Within HSE03, the W-Pd compound W₃Pd₂ (I4/mmm, tetragonal) (at the lattice parameters of Nb₃Pd₂) (remark: doubtful: the k-mesh, or the interpolation on it, may be too coarse) is found to have a density of states within about 0.2 eV of the Fermi level of 0.638 states/eV per atom.

the Sr-Fe-Sn compound SrFeSn₃ (I4mm, tetragonal) was studied in SCAN+rVV10, where its density of states within about 0.2 eV of the Fermi level equals 0.626 states/eV per atom, its spin polarisation near the Fermi level equals -44.53 % and its largest spin moment on one atom equals 2.330 μB.